Q: What does GGA-PBEsol give for an I atom occupying a Se lattice site (I_Se) in Mg2CdZnSe4 in I-42m (1 in every 16 substituted)?
A: The substitution energy is 1.40 eV.

Q: What does MACE-MPA-0 (machine-learned potential) give for a Bi atom occupying a S lattice site (Bi_S) (site 2 of 2) in ordered CdS0.5Se0.5 in Pmm2 (1 in every 6 substituted)?
A: The substitution energy is 1.89 eV.

Q: What does HSE give for O substituting for N (next to 5 Ti and 1 V) in Ti5VC3N3 in Pm (1 in 6)?
A: The substitution energy is -1.89 eV.

Q: What does SOGGA give for a Li atom occupying a Zn lattice site (Li_Zn) (site 5 of 5) in Mg2Zn5S7 in R3m (1 in every 15 substituted) (remark: doubtful: it includes the strain energy of another functional's geometry)?
A: The substitution energy is 0.63 eV.

Q: What does r²SCAN give for a C atom occupying a Sn lattice site (C_Sn) (next to 1 Ge and 3 Si) in ordered Si0.5Ge0.1875Sn0.3125 in P1 (1 in every 10 substituted)?
A: The substitution energy is 2.25 eV.

Task: estimate the SOGGA11 result for Fe substituting for Ti (6-fold site) in TiO in P-62m (1 in 18) (remark: doubtful: it includes the strain energy of another functional's geometry).
Answer: substitution energy 3.38 eV

Q: What does rev-vdW-DF2 give for a Hg atom occupying an Al lattice site (Hg_Al) (5-fold site) in Ti2CoCu3Al2 in Pm (1 in every 8 substituted) (remark: doubtful: it includes the strain energy of another functional's geometry)?
A: The substitution energy is 1.24 eV.

Q: What does r²SCAN give for a Ga atom occupying a Cd lattice site (Ga_Cd) in Cd2ZnO3 in Imm2 (1 in every 10 substituted)?
A: The substitution energy is -2.09 eV.

Task: estimate the r²SCAN result for a Ta atom occupying a Nb lattice site (Ta_Nb) in NbW6Mo in Cmmm (1 in every 4 substituted).
Answer: substitution energy -0.13 eV

Q: What does GGA-PBEsol give for Hf substituting for Ti (6-fold site) in LiScTi2O6 in R3 (1 in 8)?
A: The substitution energy is -0.92 eV.

Task: estimate the mBEEF result for Pb substituting for P (site 1 of 2) in CaP in P-62m (1 in 18) (remark: doubtful: it includes the strain energy of another functional's geometry).
Answer: substitution energy 2.66 eV

Task: estimate the r²SCAN result for an Al atom occupying a Si lattice site (Al_Si) (5-fold site) in SrNiSi3 in I4mm (1 in every 27 substituted).
Answer: substitution energy 0.25 eV

Q: What does MACE-MPA-0 (machine-learned potential) give for Ga substituting for Zn in Sr2ZnO3 in C2/c (1 in 4)?
A: The substitution energy is -0.62 eV.

Task: estimate the HSE result for a Zn atom occupying a Tl lattice site (Zn_Tl) in BaTl2S2 in R-3m (1 in every 14 substituted) (remark: doubtful: it includes the strain energy of another functional's geometry).
Answer: substitution energy 0.88 eV

Q: What does rVV10 give for I substituting for Te (site 3 of 4) in TaMo3S4Te4 in Pm (1 in 8)?
A: The substitution energy is -0.54 eV.

Q: What does MACE-MPA-0 (machine-learned potential) give for a Sb atom occupying a Ge lattice site (Sb_Ge) (9-fold site) in Y5Ge6 in Cmmm (1 in every 18 substituted)?
A: The substitution energy is 0.21 eV.